DFT results

We ran HSE06 hybrid DFT on substitutional tellurium on the sulfur site (site 4 of 6) in a sheet of AsS6Sb3 (1 in every 18 substituted) (remark: doubtful: the cell isn't fully relaxed) and found that its computed widest band gap in the vicinity of the Fermi level is 2.169 eV and its computed energy gap between occupied and unoccupied states is 2.169 eV.
When KCdSbCl6 (P312) is calculated with MACE-MPA-0 (machine-learned potential), the incompressibility is 13 GPa.
We ran r²SCAN+D3(BJ)-ATM on the (100) surface of HfWTi2O8 (Cmmm) (9.9 Å film) (remark: doubtful: the cells may differ in a second way, such as a distortion that only some of them made, so their differences needn't come from the stated change) and found that its work function φ is 4.34 eV.
We ran DFT (PBEsol) on Nb6PdPt3Ta6 (R3, rhombohedral) and found that its cell volume per atom is 16.9 Å^3/atom.
When a neutral tungsten antisite on the niobium site (site 2 of 2) in C5Nb2WZr2 (Cm, monoclinic) (30-site supercell, all Δμ = 0 relative to the elemental phases) is calculated with HSE06 hybrid DFT (remark: doubtful: it includes the strain energy of another functional's geometry), the E_f is 1.60 eV.
We ran DFT (PBEsol) on ordered Ga0.2Al0.8N (I4/m, tetragonal) and found that its cell volume per atom is 8.5 Å^3/atom.
When the (110) surface of Y2CoZn (P4/mmm) (4.8 Å film) is calculated with HSE06 hybrid DFT, the net spin moment is 0.25 μB per atom.
When substitutional phosphorus on the oxygen site in alpha-PbO2-type GeO2 (1 in every 16 substituted) is calculated with optPBE-vdW (remark: doubtful: the cell isn't fully relaxed), the substitution energy E_sub is 5.98 eV.
When substitutional bismuth on the lead site (site 2 of 7) in Pb7S3Se3Te (P1, triclinic) (1 in every 14 substituted) is calculated with r²SCAN+SOC (remark: doubtful: it includes the strain energy of another functional's geometry), the substitution energy E_sub is 0.90 eV.
We ran DFT (PBEsol) on CMo2N2Ta(11-20) surface (P-6m2, hexagonal) (t_film = 4.3 Å) and found that its surface energy σ is 3.30 J/m2.
When substitutional bismuth on the molybdenum site in CrF6Mo (R-3, rhombohedral) (1 in every 4 substituted) is calculated with r2SCAN meta-GGA, the net spin magnetization integrated over the cell is 21 Bohr magnetons and the largest local spin magnetic moment μ_spin is 2.626 Bohr magnetons.
We ran DFT (PBEsol) on a neutral vacancy on the barium sublattice (site 4 of 4) in Ba7OSb4 (C2/m, monoclinic) (36-atom simulation cell) and found that its net spin magnetization integrated over the cell is 2 Bohr magnetons and its largest local spin magnetic moment μ_spin is 0.198 Bohr magnetons.
We ran HISS+SOC on Bi2CaO4(010) surface (Fdd2, orthorhombic) (t_film = 11.9 Å) and found that its ionization potential is 4.91 eV.
When ordered GaSb0.25P0.75 (P6_3mc, hexagonal) is calculated with DFT (PBEsol), the formation enthalpy is -0.29 eV/atom.
When Pb substituting for Sn in Cu2HgSnSe4 (Pmn21) (1 in 4) is calculated with CAM-B3LYP, the computed widest band gap in the vicinity of the Fermi level is 2.273 eV and the computed energy gap between occupied and unoccupied states is 2.273 eV. When undoped Cu2HgSnSe4 (tetragonal, I-42m) is measured, the band gap is 0.17 eV.
We ran MACE-MPA-0 (machine-learned potential) on ordered IrRhZnAl0.25In0.75 (P-43m, cubic) and found that its cell volume per atom is 15.1 Å^3/atom.
We ran PET-MAD-S 1.6 (machine-learned potential) on substitutional chlorine on the selenium site (site 1 of 2) in 3R-NbSe2 (1 in every 32 substituted) (remark: doubtful: it includes the strain energy of another functional's geometry) and found that its substitution energy E_sub is -0.90 eV.
When CsMo3S3(0001) surface (P6_3/m, hexagonal) (t_film = 4.4 Å) is calculated with HISS+SOC, the computed direct band gap is 0.731 eV.
We ran LAK on a neutral B vacancy in AlBN2 (P3m1) (36-atom cell, from the pure elements) (remark: doubtful: it includes the strain energy of another functional's geometry) and found that its E_f is 6.22 eV.
When AlGaMgSSe2Te (P1, triclinic) is calculated with HSE06 hybrid DFT, the mass density is 3.941 g/cc, the average nearest-neighbor distance ⟨dNN⟩ is 2.385 Å, the lattice constant a is 5.793 Å, the b-axis lattice constant is 5.876 Å, the c is 6.687 Å and the mean Te–neighbor distance (3 nearest neighbors) is 2.668 Å.
We ran HSE06 hybrid DFT on Au5Sb2Sn2(010) surface (C2/m, monoclinic) (t_film = 8.9 Å) (remark: doubtful: it includes the strain energy of another functional's geometry) and found that its surface energy σ is 0.41 J/m2.
We ran DFT (PBEsol) on substitutional cobalt on the nickel site in CuNiSrZn (R3m, rhombohedral) (1 in every 8 substituted) and found that its substitution energy E_sub is 0.76 eV.
We ran HSE06 hybrid DFT on W substituting for Sc (next to 2 As, 3 Sb and 1 Te) in Sc4Sb2AsTe (P2/m) (1 in 16) and found that its density of states within about 0.4 eV of the Fermi energy is 0.240 states/eV per atom.
We ran HISS on the (10-10) surface of CoAl6Ge2 (P-62m) (11.5 Å film) and found that its work function φ is 3.90 eV.
When a neutral vacancy on the zinc sublattice (site 2 of 2) in ordered Ba0.5Sr0.5Zn (R3m, rhombohedral) (28-atom simulation cell) is calculated with HSE06 hybrid DFT, the density of states within about 0.4 eV of the Fermi energy is 0.811 states/eV per atom.
When Hf3Ru4Al (Pmmm) is calculated with OFR2, the cell volume per atom is 15.7 Å^3/atom.
We ran r2SCAN meta-GGA on C4HfNb5 (P-1, triclinic) and found that its lattice constant a is 3.157 Å, its b-axis lattice constant is 6.337 Å and its c is 7.073 Å.
We ran HSE06 hybrid DFT on Co4FeZr (F-43m, cubic) and found that its density of states within about 0.4 eV of the Fermi energy is 0.403 states/eV per atom, its DOS spin polarization near EF is -10.36 % and its largest local spin magnetic moment μ_spin is 3.321 Bohr magnetons.
When a neutral C interstitial in Mg4Au3Bi (R-3m) (32-atom cell) is calculated with r2SCAN meta-GGA, the largest displacement magnitude among host-lattice atoms is 1.009 Å.
We ran r²SCAN+D3(BJ)-ATM on CaNb2O6 (C2/m) (remark: doubtful) and found that its orientationally averaged effective hole mass (harmonic average) is 1.480 m₀.
When Ag4SbSn (P4/mmm, tetragonal) is calculated with DFT (PBEsol) (remark: without LO-TO splitting), the highest phonon wavenumber at q = 0 (without LO–TO splitting) is 148 cm⁻¹.
When Cd2SSe (P-4m2) is calculated with DFT (PBEsol), the computed widest band gap in the vicinity of the Fermi level is 0.681 eV and the computed energy gap between occupied and unoccupied states is 0.681 eV.